Computed values

At the MACE-MPA-0 (machine-learned potential) level, CSi3 (P3m1) shows a G<sub>Hill</sub> of 40.08 GPa, a Young's modulus (Voigt–Reuss–Hill average) of 103.5 GPa, a C11 of 100.8 GPa, a C12 of 40.36 GPa, a C13 of 82.97 GPa and a C33 of 247.1 GPa.
According to GGA-PBE, tetragonal Ba<sub>2</sub>MnReSb<sub>4</sub> (barium manganese rhenium antimonide) (I-4m2) (+1.5% axial strain in the [110] direction) has a calculated band gap of 0.00 eV.